DFT results

WHf<sub>2</sub>O<sub>7</sub> [#2]
functional: r2SCAN+rVV10
theoretical least direct gap: 3.43 eV

Zr<sub>2</sub>CN<sub>4</sub> [#164]
functional: r2SCAN
theoretical least direct gap: 2.61 eV

SnSr<sub>4</sub>O<sub>5</sub> [#2]
functional: r2SCAN
theoretical least direct gap: 3.02 eV

RuTaO5 [Pbam]
functional: HSE06
theoretical least direct gap: 1.55 eV

InZn<sub>2</sub>AsN<sub>4</sub> [#7]
functional: HSE06
theoretical least direct gap: 2.30 eV

CoCuBa<sub>2</sub>N<sub>2</sub> [#57]
functional: r2SCAN
theoretical least direct gap: 0.32 eV

In<sub>2</sub>NiCaO<sub>5</sub> [#63]
functional: r2SCAN+U
theoretical least direct gap: 0.79 eV

LiK<sub>2</sub>Sb<sub>3</sub>O<sub>9</sub> [#147]
functional: HSE06
theoretical least direct gap: 4.25 eV

MoPO4·H2O [C2/c]
functional: HSE06
theoretical least direct gap: 3.65 eV
theoretical band gap with spin-orbit coupling: 3.54 eV

Fe<sub>2</sub>BaS<sub>4</sub> [#97]
functional: HSE06
theoretical least direct gap: 2.78 eV

Na2Ni2(SO4)3 [C2/c]
functional: r2SCAN+U
theoretical least direct gap: 4.26 eV

α-CuAgPO<sub>4</sub>
functional: r2SCAN+rVV10
theoretical least direct gap: 1.00 eV